With PBEsol+D3, we obtain for cubic LiCdAs (space group F-43m, no. 216) (with the lattice vectors of LiZnAs) a hole mass (harmonic mean over directions) of 0.117 m_e.
Calculations on trigonal InAlP2 (space group P3m1, no. 156) with GLLB-SC yield a hole mass (harmonic mean over directions) of 0.362 m_e.
With LDA, we obtain for trigonal CaBe2P2 (space group P-3m1, no. 164) a hole mass (harmonic mean over directions) of 0.254 m_e.
Calculations on trigonal CaAlSiH (space group P3m1, no. 156) (biaxial ε∥ = -2%, (0001) plane) with LDA (remark: doubtful: the gap is so narrow that the bands may be inverted) yield a hole mass (harmonic mean over directions) of 0.269 m_e.
With PBEsol+D3, we obtain for 2H-aluminum nitride (biaxial ε∥ = -2%, (0001) plane) a hole mass (harmonic mean over directions) of 0.857 m_e.
Calculations on anatase titanium dioxide (space group I41/amd, no. 141) (+2% (001) biaxial strain, out-of-plane dimension fixed) with GFN1-xTB (tight binding) (remark: doubtful) yield a hole mass (harmonic mean over directions) of 1.229 m_e. When unstrained TiO2 (anatase, I41/amd) is measured, the hole mass is 0.8 m_e (298 K).
Calculations on trigonal CaZn2As2 (space group P-3m1, no. 164) with WC yield a hole mass (harmonic mean over directions) of 0.139 m_e.
With PBEsol+D3(BJ), we obtain for Ga3AlAs4 (space group I-42m) a hole mass (harmonic mean over directions) of 0.135 m_e.